Computed values

## InPt₂Ca₂Ge₃ (Cm)
DFT-r2SCAN results
⟨q_Bader⟩(Ca): 1.39 e
⟨q_Bader⟩(Pt): -1.32 e
⟨q_Bader⟩(In): 0.20 e
⟨q_Bader⟩(Ge): -0.11 e

## Os₂NaCs₃O₈ (P3̄m1)
DFT-r2SCAN results
average on-site plus induced spin moment μs per Os: 2 Bohr magnetons

## La3Cu2In3 (P-62m)
DFT-r2SCAN results
electronic DOS at the Fermi energy: 0.58 per eV per atom

## CrW (Pm3̄m)
DFT-r2SCAN results
mean atomic volume: 13.7 Å³/atom

## ScCuZn (P-6m2)
DFT-r2SCAN results
dNN(Cu–Zn): 2.46 angstrom
dNN(Sc–Cu): 2.90 angstrom

## Be₂LiNaF₆ (C2/c)
DFT-r2SCAN results
effective mass of holes at 20° to the a-axis: 5.0 mₑ

## RbBa3SbO6 (R-3c)
DFT-r2SCAN results
electron occupation of the 4p subshell per rubidium atom: 5.9
occupied Rb 4p band center relative to the valence band maximum: -9.44 eV
electron occupation of the 5p subshell per barium atom: 5.9
occupied Ba 5p band center relative to the valence band maximum: -10.80 eV
electron occupation of the 5s subshell per antimony atom: 0.8
occupied Sb 5s band center relative to the valence band maximum: -6.85 eV

## PaCe₃Li₃S₈ (R3̄m)
DFT-r2SCAN results
net magnetic moment μ: 0.27 μ_B/atom

## AgRuMg₄La₂ (Amm2)
DFT-r2SCAN results
⟨q_Bader⟩(La): 1.07 e
⟨q_Bader⟩(Mg): 0.95 e
⟨q_Bader⟩(Ru): -3.40 e
⟨q_Bader⟩(Ag): -2.56 e

## Ti5Nb2 (C2/c)
DFT-r2SCAN results
CIE 1976 lightness: 81
CIE 1976 a* coordinate: 1
color parameter b*: 1
chroma C*: 1

## Hf₄CNS₂ (P3̄m1)
DFT-r2SCAN results
ε2^inter(3 eV): 11
ε2^inter(5 eV): 5.9

## Fe₅Mn₃ (Pmm2)
DFT-r2SCAN results
⟨q_Bader⟩(Mn): 0.18 e
⟨q_Bader⟩(Fe): -0.11 e

## Ba2Pd5As4 (Fmmm)
DFT-r2SCAN results
reflectance at 450 nm: 39 %
reflectance at 550 nm: 40 %
reflectance at 633 nm: 45 %
reflectance at 650 nm: 45 %

## Pd₂NiCa₂ (Immm)
DFT-r2SCAN results
CIE 1976 lightness: 77
CIE 1976 a* coordinate: 3
color parameter b*: -1
chroma C*: 3

## NH₄MgBr₃ (P6₃)
DFT-HSE06 results
calculated VBM–CBM gap: 5.45 eV

## CuCrF5 (C2/m)
r2SCAN+U results
net magnetic moment μ: 0.00 μ_B/atom